Calculated properties

CdWF₆ (space group C2/m, no. 12) by r2SCAN+U+rVV10 => in-plane electron mass 14 m_e, electron DOS effective mass 16 m_e, N_c at 300 K 1.6e+21 per cm³, energy difference from the first conduction band to the next with the same spin 0.53 eV, E_CBM(opposite spin) − E_CBM 0.31 eV, valence-band hole effective mass 11 m_e
PTeS3 (space group P21/c) by r2SCAN+rVV10 => mean atoms-in-molecules (AIM) charge on P 1.29 e, mean atoms-in-molecules (AIM) charge on Te 0.68 e, mean atoms-in-molecules (AIM) charge on S -0.66 e
CrV5O12 (space group C2) by HSE => largest magnitude of the magnetisation integrated over one Cr-centred atomic sphere 2.45 μB, largest magnitude of the magnetisation integrated over one V-centred atomic sphere 1.42 μB, largest magnitude of the magnetisation integrated over one O-centred atomic sphere 0.10 μB
Ca₂MgPuO₆ (space group P2₁/c, no. 14) by r2SCAN+U => Pu 6d orbital occupancy per atom 1.7, occupied Pu 6d band centre relative to the VBM -3.94 eV, Pu 5f orbital occupancy per atom 4.7, occupied Pu 5f band centre relative to the VBM -2.27 eV, O 2p orbital occupancy per atom 4.9, occupied O 2p band centre relative to the VBM -2.74 eV
MoCr22C6 (space group Fm-3m) by r²SCAN => d ln M/d ln V 7.59, B 88.1 GPa
KCeAgS3 (space group Cmcm) by r2SCAN+rVV10 shifted to the HSE06 gap => calculated onset–gap separation (E_onset − E_gap) 0.19 eV, photon energy at which the direct absorption coefficient reaches 10 μm⁻¹ 2.30 eV, optical absorption coefficient for vertical transitions at a wavelength of 589 nm 0.39 per μm, ideal solar cell efficiency for a 0.5 μm thick absorber with direct absorption only 17.9 %
CuZrVS₄ (space group Imma, no. 74) by r2SCAN+SOC => μ_orb of Cu (spins ∥ b) 0.005 μB, μ_orb of V (spins ∥ b) -0.029 μB, m_L(Cu) with spins along the c direction 0.009 μB, m_L(V) with spins along the c direction -0.034 μB
SmPd₃S₄ (space group Pm3̄n, no. 223) by r²SCAN => volume per atom 19 Å^3/atom
Sr₅N₂S₂ (space group C2/m, no. 12) by r2SCAN+rVV10 => B/G 2.02, longitudinal wave velocity 4.78 km/s, v_t 2.61 km/s, mean sound velocity v_m 2.91 km/s, Debye temperature 297 K, theoretical minimum κ_L 0.65 W m-1 K-1
La2Ni2Ag (space group P4/mbm) by r²SCAN => stiffness coefficient c11 72.3 GPa, stiffness coefficient c12 65.0 GPa, stiffness coefficient c13 53.1 GPa, stiffness coefficient c33 94.1 GPa, stiffness coefficient c44 22.8 GPa, stiffness coefficient c66 23.7 GPa
Au₆AlGe₂ (space group C2/m, no. 12) by r²SCAN (remark: metallic, and in good metals electrons carry most of the heat) => B/G 6.11, longitudinal wave velocity 2.92 km/s, v_t 1.07 km/s, mean sound velocity v_m 1.22 km/s, Debye temperature 138 K, theoretical minimum κ_L 0.41 W m-1 K-1
Li₅(PO₄)F₂ (space group Amm2, no. 38) by r2SCAN+SOC => r2SCAN gap with SOC 7.13 eV
Zn2PaI8 (space group C2/m) by r2SCAN+rVV10 => highest spin moment in any atom-centred sphere 1.02 μB
InVI2F (space group P4/mmm) by r2SCAN+U+rVV10 => mean atoms-in-molecules (AIM) charge on In 0.67 e, mean atoms-in-molecules (AIM) charge on V 1.44 e, mean atoms-in-molecules (AIM) charge on I -0.64 e, mean atoms-in-molecules (AIM) charge on F -0.83 e
barium zinc oxysulfide (space group Pca2₁, no. 29) by r²SCAN => B/G 1.53, longitudinal wave velocity 4.13 km/s, v_t 2.44 km/s, mean sound velocity v_m 2.70 km/s, Debye temperature 291 K, theoretical minimum κ_L 0.66 W m-1 K-1
Li₂BeSiTe₄ (space group I4̄, no. 82) by r2SCAN+rVV10 shifted to the HSE06 gap => ordinary refractive index at 589 nm 2.77, refractive index n_c at 589 nm 2.80